Relaxed structures from a DFT study of interstitial Si near the interface of HfO2/SiO2 on Si(001)

They can include metastable forms and reference structures, such as a clean host or a free molecule. Learned potentials proposed many of the starting structures, and made any amorphous part.

A periodic cell (H4Hf33O130Si123), relaxed in r2SCAN:
290
Lattice="10.8885 0 0 0 10.8885 0 1.0762 -0.3654 37.9438" pbc="T T T"
O 2.868 2.751 0.127
O 8.331 8.131 0.185
Si 9.471 9.29 0.245
Si 4.045 3.879 0.263
Si 1.606 1.753 0.399
Si 2.016 7.069 0.361
Si 4.119 9.406 0.394
Si 7.524 1.816 0.548
Si 7.212 6.99 0.478
Si 9.198 3.596 0.581
Si 0.256 8.17 1.522
Si 2.843 0.071 1.589
Si 5.689 2.804 1.628
Si 8.499 0.041 1.696
Si 3.044 5.484 1.701
Si 5.647 8.216 1.723
Si 0.116 2.785 1.835
Si 8.325 5.402 1.773
Si 4.288 1.397 2.95
Si 1.577 4.177 3.049
Si 9.8 6.813 2.973
Si 1.546 9.551 2.976
Si 7.049 9.592 3.026
Si 6.944 4.122 3.135
Si 4.359 6.823 3.108
Si 9.8 1.314 3.174
Si 8.42 8.184 4.345
Si 5.645 0.047 4.361
Si 8.365 2.725 4.418
Si 2.945 2.756 4.352
Si 0.23 5.509 4.418
Si 2.928 8.208 4.364
Si 0.274 -0.034 4.471
Si 5.663 5.485 4.511
Si 4.302 9.561 5.74
Si 1.625 1.39 5.765
Si 6.998 1.381 5.759
Si 4.269 4.098 5.777
Si 9.75 4.109 5.751
Si 1.585 6.863 5.76
Si 7.076 6.854 5.781
Si 9.752 9.515 5.772
Si 2.968 0.035 7.137
Si 8.378 0.014 7.089
Si 0.231 2.745 7.107
Si 5.654 2.748 7.115
Si 2.928 5.488 7.11
Si 8.41 5.466 7.14
Si 0.222 8.177 7.141
Si 5.679 8.208 7.113
Si 4.333 1.396 8.501
Si 9.736 1.375 8.452
Si 1.581 4.13 8.466
Si 7.017 4.099 8.475
Si 4.311 6.826 8.468
Si 9.762 6.823 8.514
Si 1.588 9.545 8.478
Si 7.044 9.564 8.479
Si 5.708 0.038 9.845
Si 11.075 -0.005 9.809
Si 8.366 2.719 9.827
Si 2.972 2.799 9.814
Si 5.665 5.463 9.837
Si 2.968 8.195 9.836
Si 11.12 5.457 9.859
Si 8.386 8.196 9.852
Si 1.584 1.392 11.056
Si 4.332 4.122 11.247
Si 9.71 4.093 11.166
Si 1.603 6.834 11.198
Si 7.005 6.838 11.195
Si 4.367 9.553 11.18
Si 9.726 9.55 11.247
Si 7.046 1.368 11.261
Si 2.979 0.094 12.396
Si 11.085 2.668 12.414
Si 8.367 5.481 12.53
Si 5.69 2.738 12.623
Si 2.984 5.532 12.587
Si 5.696 8.2 12.611
Si 11.13 8.187 12.562
Si 8.347 -0.029 12.676
Si 1.552 4.056 13.695
Si 1.684 9.611 13.749
Si 4.301 1.325 13.915
Si 9.811 1.327 13.904
Si 9.751 6.823 13.907
Si 7.038 4.139 13.964
Si 4.27 6.941 14.031
Si 7.022 9.492 14.14
Si 2.639 2.523 15.047
Si 8.746 2.991 15.122
Si 10.956 5.195 15.053
Si 0.571 0.184 15.171
Si 3.301 8.795 15.231
Si 5.119 10.417 15.229
Si 5.879 5.767 15.253
Si 8.257 7.844 15.438
O 1.58 1.398 15.581
O 9.854 4.097 15.647
O 7.073 6.763 15.762
H 0.845 5.819 16.148
O 8.156 2.216 16.439
O 3.049 3.313 16.404
H 5.397 -0.033 16.628
O 5.121 5.337 16.633
O 11.234 10.281 16.595
O 2.529 8.698 16.708
O 8.946 8.101 16.917
Si 1.321 9.395 17.573
Si 7.886 2.722 17.941
O 6.483 3.536 17.921
Si 2.575 3.351 17.951
O 10.052 5.923 17.996
O 1.063 3.974 18.078
Si 5.285 4.627 18.056
Si 9.816 7.519 18.169
O 11.253 8.255 18.217
O 9.226 3.481 18.449
O 2.666 1.884 18.582
O 3.814 4.201 18.602
Si 10.504 4.497 18.646
O 1.982 10.267 18.761
O 7.562 1.43 18.865
O 5.839 5.628 19.218
Si 2.124 0.766 19.617
O 9.007 7.777 19.581
O 0.612 1.282 19.986
O 6.744 10.012 19.952
Si 7.658 0.432 20.123
O 10.68 4.705 20.225
O 9.208 0.199 20.432
Si 6.211 5.211 20.728
Si 6.11 2.568 20.831
O 7.279 3.941 20.868
O 2.981 0.625 20.953
Si 10.419 1.03 21.123
Si 9.168 7.914 21.192
Hf 6.006 8.752 21.307
O 7.155 1.311 21.475
O 5.041 4.329 21.466
O 6.482 6.598 21.451
O 3.029 5.798 21.653
O 10.311 8.841 21.681
O 4.155 8.18 21.78
O 10.02 2.418 21.925
O 9.174 6.414 21.905
Hf 9.963 4.449 21.995
O 1.525 7.784 22.12
O 7.857 8.506 22.056
O 2.728 3.149 22.195
Si 3.635 4.445 22.243
O 10.905 0.219 22.422
Si 2.966 7.243 22.358
O 5.541 10.207 22.564
Hf 3.174 1.135 22.952
O 11.43 4.821 23.182
Hf 0.668 9.229 23.183
O 2.577 9.946 23.31
O 5.185 1.972 23.354
Hf 7.618 6.643 23.375
Hf 6.677 0.744 23.638
O 1.45 1.74 23.767
O 6.502 5.004 23.782
O 3.797 4.673 23.865
O 8.914 4.823 23.929
O 8.383 1.95 23.956
O 3.341 7.262 24.019
O 5.885 7.606 23.967
Hf 10.398 1.475 24.102
Hf 4.408 9.226 24.122
Hf 1.936 3.626 24.369
O 11.475 7.746 24.674
O 8.782 7.42 24.8
O 10.584 10.518 24.804
O 3.781 0.352 24.949
Hf 10.489 5.941 24.86
O 6.195 10.098 24.943
Hf 7.462 3.571 24.994
Hf 5.044 5.942 24.96
O 10.946 3.084 25.343
O 6.567 1.63 25.534
Hf 4.454 2.272 25.521
O 1.414 5.454 25.598
O 5.581 4.04 25.889
Hf 2.173 7.324 26.036
O 3.712 8.811 26.024
O 2.667 2.97 26.167
O 6.708 6.29 26.283
O 3.81 6.062 26.518
O 8.515 9.782 26.56
O 9.769 5.978 26.682
Hf 6.675 -0.248 26.83
O 1.379 0.75 26.839
Hf 8.275 7.617 26.8
O 7.964 3.754 26.872
O 1.255 9.103 26.873
Hf 10.45 10.359 26.856
Hf 2.997 10.524 26.88
O 9.857 1.415 27.043
O 4.667 0.85 27.316
Hf 0.891 2.696 27.273
O 6.463 8.767 27.575
Hf 6.478 4.94 27.859
O 9.963 7.993 28.003
O 1.989 6.947 28.107
O 7.209 1.137 28.216
O 10.307 3.905 28.254
Hf 8.811 2.482 28.364
O 4.847 3.721 28.435
O 2.11 3.884 28.438
Hf 3.373 5.475 28.516
O 7.982 6.205 28.547
Hf 9.905 5.852 28.788
O 2.734 9.769 28.837
O 5.227 6.386 28.86
O 10.594 10.338 28.921
Hf 0.841 8.517 28.982
Hf 5.523 1.924 29.14
O 0.916 1.864 29.358
O 7.252 3.501 29.374
Hf 5.751 8.313 29.408
O 5.373 10.465 29.627
O 3.695 1.521 29.888
O 11.044 6.953 30.115
Hf 2.336 2.99 30.245
O 9.247 1.903 30.267
O 2.975 5.134 30.429
O 7.376 8.218 30.381
Hf 3.581 10.365 30.499
Hf 10.879 0.504 30.605
O 9.493 4.7 30.762
O 4.359 8.469 30.883
O 0.938 9.376 30.895
O 5.807 2.534 31.208
Hf 7.88 3.259 31.368
O 1.924 0.887 31.615
O 1.021 3.732 31.649
Si 7.694 8.425 31.948
Si 10.538 4.536 31.974
O 3.458 3.374 32.117
O 7.045 4.943 32.073
Hf 11.152 7.892 32.145
O 9.159 7.876 32.218
O 9.848 0.112 32.283
O 2.37 7.229 32.275
O 7.428 9.972 32.316
Si 4.815 2.609 32.506
Hf 2.492 5.205 32.471
O 7.769 1.731 32.617
O 11.204 5.842 32.639
O 3.194 9.852 32.694
O 6.482 7.607 32.76
Si 8.37 0.272 32.917
O 4.261 1.119 32.879
Si 2.742 0.491 32.989
O 4.707 5.961 32.962
Hf 4.037 7.97 32.959
O 9.742 3.607 33.075
Si 6.356 5.953 33.095
O 5.438 3.323 33.837
O 11.19 8.745 33.932
O 1.925 0.792 34.315
O 2.419 5.218 34.434
O 8.234 0.09 34.541
O 7.181 5.85 34.502
Si 9.969 3.455 34.73
O 3.399 7.642 34.821
O 11.495 2.895 35.066
O 9.249 7.486 35.239
O 8.773 2.53 35.265
O 3.476 2.564 35.325
O 9.631 4.93 35.288
Si 1.948 1.975 35.434
Si 5.103 2.819 35.366
Si 2.428 6.477 35.444
Si 10.744 8.16 35.359
O 6.183 1.591 35.534
Si 8.477 6.077 35.466
Si 7.795 1.262 35.56
O 11.811 7.006 35.742
O 5.432 3.835 36.603
O 10.796 9.252 36.595
O 1.861 1.287 36.902
O 2.862 5.906 36.906
O 7.855 6.016 36.968
O 8.151 0.79 37.055
H 5.845 9.609 37.126
H 10.767 3.656 37.2
O 4.113 7.903 37.867

A periodic cell (H4Hf33O130Si123, charge +1, net moment 1 μB), relaxed in r2SCAN:
290
Lattice="10.8885 0 0 0 10.8885 0 1.0762 -0.3654 37.9438" pbc="T T T"
O 2.878 2.726 0.095
O 8.342 8.106 0.134
Si 9.474 9.274 0.228
Si 4.053 3.854 0.27
Si 1.622 1.725 0.394
Si 2.023 7.058 0.367
Si 4.128 9.384 0.389
Si 7.22 6.972 0.458
Si 7.529 1.794 0.557
Si 9.202 3.571 0.578
Si 0.259 8.158 1.515
Si 2.855 0.048 1.588
Si 5.694 2.781 1.633
Si 8.505 0.015 1.694
Si 3.049 5.463 1.699
Si 5.658 8.193 1.713
Si 0.128 2.762 1.821
Si 8.33 5.386 1.758
Si 4.295 1.375 2.953
Si 1.583 4.154 3.045
Si 9.805 6.795 2.966
Si 1.554 9.533 2.974
Si 7.057 9.568 3.023
Si 6.954 4.105 3.13
Si 4.37 6.802 3.103
Si 9.812 1.292 3.166
Si 8.428 8.163 4.344
Si 5.654 0.025 4.359
Si 2.952 2.736 4.352
Si 8.376 2.705 4.41
Si 0.236 5.49 4.411
Si 2.937 8.188 4.359
Si 5.673 5.464 4.51
Si 0.284 10.837 4.47
Si 9.758 4.09 5.748
Si 4.31 9.54 5.739
Si 1.633 1.37 5.766
Si 7.009 1.362 5.754
Si 4.278 4.077 5.776
Si 1.593 6.843 5.755
Si 7.084 6.833 5.782
Si 9.761 9.495 5.769
Si 2.978 0.015 7.138
Si 8.388 -0.005 7.087
Si 0.24 2.728 7.106
Si 5.663 2.724 7.114
Si 8.42 5.446 7.14
Si 2.938 5.47 7.107
Si 0.232 8.156 7.138
Si 5.688 8.188 7.113
Si 9.744 1.357 8.45
Si 4.344 1.372 8.504
Si 1.591 4.113 8.464
Si 7.023 4.079 8.473
Si 4.32 6.807 8.47
Si 9.771 6.805 8.515
Si 1.599 9.522 8.477
Si 7.056 9.544 8.479
Si 11.085 -0.026 9.803
Si 8.37 2.701 9.824
Si 2.986 2.785 9.811
Si 5.676 5.446 9.841
Si 2.979 8.175 9.841
Si 5.719 0.009 9.851
Si 11.133 5.444 9.858
Si 8.392 8.175 9.857
Si 1.597 1.373 11.041
Si 9.711 4.085 11.155
Si 1.617 6.815 11.206
Si 7.011 6.819 11.209
Si 4.387 9.516 11.195
Si 9.737 9.531 11.245
Si 7.052 1.348 11.261
Si 4.342 4.109 11.253
Si 3.002 0.082 12.38
Si 11.088 2.654 12.382
Si 8.378 5.467 12.54
Si 5.703 2.725 12.624
Si 2.999 5.517 12.605
Si 11.14 8.17 12.564
Si 8.354 -0.051 12.67
Si 5.701 8.156 12.655
Si 1.546 4.032 13.671
Si 1.707 9.603 13.728
Si 4.311 1.314 13.91
Si 9.813 1.33 13.872
Si 9.763 6.81 13.921
Si 7.051 4.121 13.973
Si 4.273 6.893 14.107
Si 7.042 9.475 14.154
Si 2.636 2.51 15.025
Si 10.968 5.169 15.048
Si 0.571 0.191 15.11
Si 8.758 2.972 15.128
Si 3.321 8.813 15.232
Si 5.143 10.419 15.227
Si 5.901 5.704 15.329
Si 8.266 7.822 15.461
O 1.589 1.382 15.6
O 9.872 4.072 15.654
O 7.074 6.753 15.764
H 0.873 5.783 16.138
O 3.063 3.368 16.349
O 8.174 2.187 16.437
O 11.148 10.237 16.495
H 5.404 -0.033 16.631
O 2.554 8.809 16.727
O 5.301 5.218 16.768
O 8.929 8.026 16.968
Si 1.235 9.391 17.488
Si 2.617 3.37 17.896
Si 7.951 2.585 17.98
O 10.094 5.844 18.006
O 6.485 3.273 18.081
O 1.115 3.971 18.103
O 11.285 8.172 18.125
Si 5.396 4.463 18.179
Si 9.854 7.432 18.164
O 2.648 1.842 18.425
O 9.261 3.427 18.451
O 3.868 4.108 18.639
Si 10.53 4.426 18.661
O 1.676 10.327 18.744
O 7.845 1.262 18.869
Si 1.935 0.854 19.447
O 6 5.387 19.371
O 9.18 7.646 19.646
O 7.234 9.853 19.928
O 0.634 1.619 20.046
Si 7.876 0.416 20.223
O 10.684 4.582 20.263
O 9.429 0.271 20.677
Si 4.663 0.495 20.704
O 2.908 0.604 20.761
Si 6.342 5.083 20.922
Hf 6.098 8.754 21.105
Si 9.301 7.886 21.233
Si 10.618 1.125 21.296
O 7.8 4.48 21.29
O 7.203 1.157 21.508
O 6.27 6.591 21.547
O 5.226 4.044 21.561
O 10.338 8.964 21.712
O 3.288 5.74 21.783
Hf 9.737 4.404 21.918
O 4.243 8.274 22.01
O 7.913 8.328 21.991
O 9.453 6.493 22.113
O 1.64 7.76 22.136
O 0.747 0.259 22.238
O 10.079 2.337 22.282
O 4.647 1.017 22.392
O 2.77 3.131 22.417
Si 3.861 4.328 22.352
Si 3.081 7.209 22.413
O 6.101 9.851 22.73
Hf 2.641 0.997 22.974
O 11.276 4.864 23.247
Hf 0.705 9.203 23.165
Hf 6.503 0.888 23.333
Hf 7.615 6.648 23.286
O 2.647 9.902 23.517
O 6.362 5.121 23.779
O 1.248 1.994 24.016
O 3.818 4.591 24.007
O 8.8 4.841 23.991
Hf 4.623 9.166 24.013
O 3.397 7.225 24.091
O 8.191 1.949 24.214
Hf 1.79 3.924 24.321
O 5.99 7.659 24.266
Hf 10.2 1.711 24.546
O 5.739 2.373 24.509
O 11.428 7.797 24.657
O 10.514 10.608 24.692
O 8.764 7.385 24.817
Hf 7.29 3.702 24.914
Hf 10.396 5.974 24.861
O 3.452 0.926 25.022
O 5.946 10.544 25.045
Hf 5.038 6.014 25.061
O 10.851 3.432 25.531
O 1.419 5.611 25.558
O 3.756 8.992 25.946
Hf 2.183 7.459 25.963
Hf 4.413 2.468 26.073
O 2.599 3.209 26.118
O 5.51 4.222 26.07
O 6.783 6.177 26.341
O 8.313 9.752 26.438
O 3.775 6.221 26.599
Hf 2.859 -0.249 26.714
O 9.698 1.401 26.704
O 1.248 9.219 26.735
Hf 10.292 10.263 26.731
O 1.233 0.879 26.8
O 9.8 6.012 26.778
Hf 8.251 7.576 26.772
O 7.832 3.58 26.852
Hf 6.466 10.386 26.933
O 4.634 0.819 27.325
Hf 0.892 2.795 27.304
O 6.392 8.52 27.572
O 9.948 8.306 27.747
Hf 6.465 4.836 27.898
O 7.165 1.005 28.078
O 1.949 7.101 28.09
O 4.877 3.345 28.227
Hf 8.747 2.338 28.252
O 10.214 3.795 28.271
O 2.127 3.956 28.444
Hf 3.235 5.636 28.522
O 7.97 6.159 28.608
O 2.614 9.884 28.742
Hf 9.849 5.715 28.835
O 10.542 10.497 28.816
O 5.192 6.212 28.923
Hf 11.635 8.624 28.889
Hf 5.586 1.755 29.237
O 0.95 1.928 29.357
O 7.249 3.374 29.359
Hf 5.74 8.158 29.447
O 5.353 10.345 29.489
O 3.727 1.461 29.922
O 10.921 7.02 29.969
O 9.214 1.841 30.193
Hf 2.397 2.992 30.26
O 2.982 5.134 30.429
O 7.388 8.226 30.371
Hf 3.505 10.305 30.412
Hf 10.869 0.545 30.562
O 9.53 4.633 30.759
O 4.284 8.407 30.799
O 0.901 9.395 30.814
O 5.832 2.481 31.229
Hf 7.91 3.223 31.362
O 1.936 0.879 31.581
O 1.064 3.701 31.658
Si 7.706 8.411 31.946
Si 10.575 4.495 31.983
O 7.036 4.918 32.02
O 3.505 3.371 32.1
Hf 11.152 7.901 32.114
O 9.163 7.841 32.199
O 9.872 0.1 32.251
O 2.365 7.228 32.258
O 7.452 9.957 32.315
Si 4.838 2.584 32.535
Hf 2.528 5.201 32.485
O 7.809 1.708 32.6
O 11.223 5.845 32.561
O 3.198 9.839 32.62
O 6.47 7.585 32.714
Si 8.408 0.25 32.92
O 4.271 1.105 32.9
O 4.702 5.948 32.934
Si 2.754 0.478 32.959
Hf 4.028 7.966 32.962
O 9.769 3.581 33.072
Si 6.359 5.924 33.064
O 5.463 3.317 33.844
O 11.18 8.733 33.89
O 1.934 0.767 34.284
O 2.414 5.212 34.429
O 8.27 0.077 34.536
O 7.199 5.83 34.454
Si 9.989 3.433 34.744
O 3.397 7.627 34.795
O 11.516 2.868 35.05
O 9.246 7.475 35.188
O 3.491 2.541 35.295
O 8.78 2.515 35.251
O 9.646 4.922 35.258
Si 10.733 8.159 35.336
Si 1.967 1.938 35.426
Si 5.119 2.795 35.378
Si 8.485 6.064 35.445
Si 2.42 6.468 35.45
O 6.199 1.562 35.51
Si 7.812 1.241 35.566
O 11.804 7.004 35.695
O 5.45 3.812 36.602
O 10.793 9.245 36.565
O 1.885 1.244 36.882
O 2.853 5.904 36.9
O 7.858 6.005 36.936
O 8.166 0.77 37.053
H 5.85 9.587 37.117
H 10.752 3.617 37.183
O 4.122 7.882 37.848

A periodic cell (H4Hf33O130Si123, charge +2), relaxed in r2SCAN:
290
Lattice="10.8885 0 0 0 10.8885 0 1.0762 -0.3654 37.9438" pbc="T T T"
O 2.874 2.721 0.082
O 8.339 8.098 0.125
Si 9.467 9.268 0.24
Si 4.049 3.847 0.276
Si 1.62 1.719 0.399
Si 2.017 7.054 0.381
Si 4.12 9.377 0.393
Si 7.216 6.968 0.465
Si 7.523 1.788 0.568
Si 9.194 3.564 0.583
Si 0.251 8.153 1.526
Si 2.849 0.041 1.594
Si 5.686 2.774 1.641
Si 8.497 0.008 1.703
Si 3.044 5.456 1.706
Si 5.652 8.188 1.717
Si 0.124 2.756 1.823
Si 8.324 5.38 1.764
Si 4.286 1.369 2.961
Si 9.796 6.789 2.974
Si 1.547 9.529 2.982
Si 7.048 9.561 3.031
Si 1.575 4.149 3.051
Si 6.947 4.101 3.136
Si 4.365 6.796 3.11
Si 9.807 1.288 3.172
Si 5.646 0.019 4.367
Si 2.944 2.731 4.359
Si 8.369 2.7 4.416
Si 0.229 5.485 4.418
Si 2.931 8.182 4.366
Si 8.42 8.157 4.352
Si 5.666 5.459 4.517
Si 0.276 10.833 4.478
Si 4.302 9.536 5.747
Si 1.625 1.367 5.774
Si 7.001 1.357 5.761
Si 4.269 4.072 5.783
Si 9.75 4.085 5.755
Si 1.585 6.838 5.762
Si 7.076 6.829 5.79
Si 9.752 9.491 5.777
Si 2.97 0.011 7.145
Si 8.379 -0.01 7.094
Si 0.232 2.724 7.114
Si 5.654 2.719 7.12
Si 8.412 5.442 7.148
Si 2.929 5.465 7.114
Si 0.223 8.152 7.146
Si 5.679 8.184 7.121
Si 4.336 1.367 8.513
Si 9.735 1.354 8.456
Si 1.583 4.109 8.473
Si 7.013 4.076 8.479
Si 4.31 6.803 8.476
Si 9.762 6.802 8.523
Si 1.589 9.52 8.483
Si 7.046 9.54 8.488
Si 11.075 -0.029 9.811
Si 8.361 2.697 9.828
Si 2.976 2.779 9.82
Si 5.665 5.442 9.846
Si 2.969 8.173 9.846
Si 5.709 0.005 9.862
Si 11.125 5.441 9.868
Si 8.384 8.173 9.865
Si 1.587 1.368 11.053
Si 9.701 4.08 11.161
Si 1.607 6.817 11.214
Si 6.999 6.816 11.212
Si 4.372 9.513 11.205
Si 7.046 1.346 11.268
Si 4.332 4.105 11.259
Si 9.727 9.53 11.254
Si 2.986 0.076 12.396
Si 11.075 2.649 12.392
Si 8.368 5.464 12.541
Si 5.696 2.721 12.629
Si 2.989 5.517 12.608
Si 11.13 8.172 12.576
Si 8.347 -0.051 12.682
Si 5.689 8.152 12.66
Si 1.529 4.039 13.672
Si 1.694 9.598 13.755
Si 4.304 1.312 13.915
Si 9.809 1.323 13.892
Si 9.746 6.81 13.923
Si 7.046 4.117 13.976
Si 4.267 6.883 14.115
Si 7.024 9.476 14.157
Si 2.631 2.522 15.012
Si 0.576 0.199 15.141
Si 8.752 2.974 15.133
Si 10.95 5.173 15.054
Si 3.313 8.794 15.244
Si 5.125 10.413 15.238
Si 5.902 5.699 15.332
Si 8.246 7.825 15.454
O 1.589 1.401 15.614
O 9.859 4.077 15.681
O 7.066 6.75 15.792
H 0.842 5.793 16.153
O 3.059 3.395 16.337
O 8.161 2.192 16.449
H 5.39 -0.04 16.644
O 11.181 10.272 16.56
O 2.545 8.763 16.749
O 5.311 5.196 16.779
O 8.916 8.051 16.967
Si 1.253 9.379 17.519
Si 2.595 3.393 17.869
Si 7.952 2.581 17.988
O 6.473 3.241 18.132
O 1.102 4.004 18.097
O 10.059 5.876 18.069
Si 5.39 4.443 18.181
Si 9.821 7.468 18.172
O 11.256 8.202 18.183
O 2.591 1.858 18.395
O 9.248 3.44 18.467
O 3.86 4.082 18.65
Si 10.517 4.441 18.662
O 1.76 10.283 18.793
O 7.877 1.251 18.884
Si 1.917 0.853 19.42
O 5.99 5.362 19.389
O 9.096 7.721 19.648
O 11.45 1.525 20.006
O 6.956 9.961 19.988
Si 7.808 0.443 20.253
O 10.702 4.558 20.271
O 9.344 0.182 20.747
O 2.973 0.769 20.729
Si 4.613 1.309 20.679
Si 6.386 5.013 20.914
Si 9.299 7.87 21.235
Hf 6.17 8.615 21.165
Si 10.582 1.048 21.289
O 7.818 4.362 21.267
O 7.183 1.244 21.521
O 5.23 4.018 21.573
O 6.381 6.524 21.552
O 3.313 5.732 21.744
O 10.357 8.913 21.73
Hf 9.753 4.351 21.909
O 4.266 8.24 21.898
O 7.935 8.37 22.05
O 9.398 6.45 22.06
O 1.661 7.752 22.106
O 0.775 0.222 22.204
O 10.077 2.282 22.268
O 4.651 1.276 22.371
O 2.746 3.158 22.41
Si 3.858 4.336 22.357
Si 3.101 7.2 22.363
O 5.918 9.949 22.588
Hf 2.637 1.002 23.006
O 11.273 4.858 23.247
Hf 0.734 9.181 23.159
Hf 6.493 0.915 23.339
Hf 7.658 6.605 23.333
O 2.699 9.894 23.442
O 6.378 5.099 23.779
O 1.239 1.989 24.001
O 3.826 4.603 24.001
O 8.816 4.83 24.007
O 3.431 7.234 24.04
Hf 4.62 9.152 23.993
O 8.19 1.933 24.212
O 6.012 7.661 24.193
Hf 1.794 3.923 24.32
Hf 10.199 1.702 24.564
O 5.759 2.36 24.556
O 11.457 7.777 24.645
O 10.546 10.605 24.68
O 8.807 7.373 24.828
Hf 7.304 3.695 24.935
Hf 10.419 5.948 24.896
O 3.471 0.909 24.992
O 5.991 10.502 24.975
Hf 5.055 6.017 25.053
O 10.865 3.438 25.529
O 1.451 5.602 25.557
O 3.762 8.993 25.912
Hf 2.202 7.457 25.962
Hf 4.427 2.471 26.106
O 2.611 3.189 26.1
O 5.514 4.232 26.069
O 6.802 6.182 26.317
O 8.335 9.745 26.401
O 3.794 6.233 26.583
O 9.71 1.397 26.694
O 1.266 9.214 26.723
Hf 10.313 10.257 26.732
Hf 2.871 10.626 26.734
O 1.257 0.877 26.788
O 9.829 6.013 26.807
Hf 8.274 7.572 26.79
O 7.849 3.581 26.857
Hf 6.502 10.387 26.89
O 4.665 0.776 27.297
Hf 0.91 2.789 27.316
O 6.404 8.542 27.568
O 9.96 8.331 27.734
Hf 6.478 4.829 27.901
O 7.186 0.986 28.065
O 1.969 7.112 28.075
O 4.921 3.294 28.198
Hf 8.761 2.325 28.268
O 10.229 3.782 28.269
O 2.168 3.947 28.424
Hf 3.243 5.648 28.53
O 7.975 6.167 28.595
O 2.635 9.877 28.737
O 10.566 10.501 28.808
Hf 9.846 5.688 28.87
O 5.203 6.21 28.907
Hf 11.645 8.619 28.892
Hf 5.608 1.714 29.26
O 0.961 1.93 29.348
O 7.274 3.373 29.359
Hf 5.741 8.17 29.45
O 5.367 10.365 29.533
O 3.729 1.462 29.896
O 10.934 7.007 29.944
O 9.229 1.831 30.193
Hf 2.407 2.995 30.261
O 2.976 5.14 30.42
O 7.388 8.219 30.368
Hf 3.505 10.307 30.429
Hf 10.884 0.538 30.57
O 9.543 4.625 30.763
O 4.278 8.403 30.786
O 0.909 9.386 30.81
O 5.843 2.47 31.225
Hf 7.921 3.218 31.382
O 1.949 0.871 31.572
O 1.073 3.692 31.661
Si 7.715 8.397 31.946
Si 10.586 4.487 31.994
O 7.035 4.909 32.016
O 3.523 3.373 32.082
Hf 11.164 7.899 32.138
O 9.883 0.091 32.247
O 9.175 7.821 32.176
O 2.375 7.224 32.264
O 7.469 9.942 32.316
Si 4.848 2.578 32.535
Hf 2.544 5.198 32.501
O 7.817 1.69 32.591
O 11.234 5.841 32.558
O 3.198 9.832 32.618
O 6.475 7.574 32.708
Si 8.419 0.236 32.928
O 4.275 1.096 32.878
O 4.703 5.943 32.931
Si 2.757 0.474 32.964
Hf 4.034 7.962 32.981
O 9.764 3.575 33.069
Si 6.362 5.914 33.069
O 5.469 3.309 33.842
O 11.171 8.738 33.895
O 1.931 0.764 34.279
O 2.419 5.209 34.433
O 8.278 0.069 34.539
O 7.201 5.821 34.453
Si 9.988 3.426 34.753
O 3.4 7.618 34.798
O 11.518 2.864 35.04
O 8.775 2.507 35.242
O 9.242 7.47 35.179
O 3.493 2.532 35.277
O 9.647 4.919 35.251
Si 10.725 8.158 35.348
Si 1.968 1.934 35.43
Si 5.121 2.785 35.383
O 6.2 1.549 35.498
Si 8.484 6.059 35.452
Si 2.418 6.462 35.464
Si 7.812 1.232 35.573
O 11.8 6.999 35.678
O 5.452 3.803 36.602
O 10.792 9.24 36.571
O 1.886 1.238 36.879
O 2.843 5.899 36.909
O 7.856 5.998 36.937
O 8.165 0.767 37.057
H 5.84 9.58 37.119
H 10.733 3.6 37.179
O 4.113 7.876 37.847
